Computed values

According to DFT-PBE, MoReS4 (Cm) (remark: doubtful: it includes the strain energy of another functional's geometry) has a formation energy of -0.60 eV per atom.
According to PET-OMat-S (machine-learned potential), Fe₅CoPt₂Ni₂ (Pmm2, #25) has a formation energy of -0.09 eV per atom.
According to RPBE, Zr₂TiC₃ (Immm, #71) (remark: doubtful: it includes the strain energy of another functional's geometry) has a formation energy of -0.83 eV per atom.
At the DFT-PBEsol level, Cr5NbC6 (Pmmm) shows a formation energy of 0.01 eV per atom.
According to DFT-PBE, VTaO₄ (I4̄m2, #119) (remark: doubtful: it includes the strain energy of another functional's geometry) has a formation energy of -2.64 eV per atom.
At the DFT (r2SCAN) level, InGa₂Al₂As₅ (Cm, #8) (remark: doubtful: it includes the strain energy of another functional's geometry) shows a formation energy of -0.50 eV per atom.
According to revPBE+D3(BJ), SnSiS₂Se₂ (Pm, #6) (remark: doubtful: it includes the strain energy of another functional's geometry) has a formation energy of -0.48 eV per atom.
According to DFT-PBEsol, In₂SeS (Pmn2₁, #31) (remark: doubtful: it includes the strain energy of another functional's geometry) has a formation energy of -0.48 eV per atom.
According to DFT (LDA), a sheet of Sn3GeTe3SSe4 has a formation energy of -0.11 eV per atom.
At the DFT-PBEsol level, TiCoSi₄ (Amm2, #38) shows a formation energy of -0.37 eV per atom.
At the PBE+D3(BJ) level, a sheet of TaWTe4 (Cm) (1 layer) shows a formation energy of -0.05 eV per atom.
At the DFT (LDA) level, CdPbO₂ (P4mm, #99) (remark: doubtful: it includes the strain energy of another functional's geometry) shows a formation energy of -1.11 eV per atom.
According to WC, an isolated sheet of LaYC₂I₂ (Cm, #8) (1L) (remark: doubtful: it includes the strain energy of another functional's geometry) has a formation energy of -1.05 eV per atom.
At the DFT-PBEsol level, Ga₃Al₂AsSb₄ (Imm2, #44) shows a formation energy of -0.14 eV per atom.
According to PBE+D4, Al₄P₂AsSb (Cm, #8) (remark: doubtful: it includes the strain energy of another functional's geometry) has a formation energy of -0.39 eV per atom.
At the MACE-MPA-0 (machine-learned potential) level, an isolated sheet of Sb₄Ga₂Se₆Te₃ (Cm, #8) (1L) (remark: doubtful: it includes the strain energy of another functional's geometry) shows a formation energy of -0.27 eV per atom.
According to DFT (r2SCAN), cubic double perovskite BYNO has a formation energy of -3.40 eV per atom.
As measured, LaAlO3 (R-3c) has a formation enthalpy of -1801.6 kJ/mol (perovskite, 298 K). At the SevenNet-0 (machine-learned potential) level, rhombohedral lanthanum aluminate shows a formation energy of -3.34 eV per atom.
At the DFT-PBEsol level, Al₂CS (R3m, #160) shows a formation energy of -0.44 eV per atom.
According to DFT (r2SCAN), Fe₄Mn₂CoPt (P4/mmm, #123) has a formation energy of -0.07 eV per atom.
According to DFT (r2SCAN), Sc4AlCu3 (Im-3m) has a formation energy of -0.32 eV per atom.
At the DFT-PBE level, Al₅P₃As₂ (Imm2, #44) shows a formation energy of -0.57 eV per atom.
At the MACE-MPA-0 (machine-learned potential) level, Hf₂TiN₃ (Immm, #71) shows a formation energy of -1.79 eV per atom.
According to DFT-PBE, zinc silicon nitride (P3m1, #156) (remark: doubtful) has a formation energy of -0.45 eV per atom.